{"compound": "β-Si3N4", "system": "Ge incorporated on the N sublattice, charge +2, spin 1/2, on the N site with 3 Si at a mean 1.73 Å, about C1 symmetry, nucleus: N with 3 Si at 1.68 to 1.75 Å, 3.24 Å from the atom with the most spin", "method": "HSE06 hybrid DFT", "remark": "this charge is never the stable one", "principal component of A(¹⁴N) with the smallest absolute value [MHz]": 3.56, "nitrogen-14 hyperfine interaction tensor eigenvalue with the middle absolute value [MHz]": 3.73, "A(¹⁴N) principal value (largest in magnitude) [MHz]": 11.0, "core polarisation term of the ¹⁴N isotropic HFCC [MHz]": -2.29}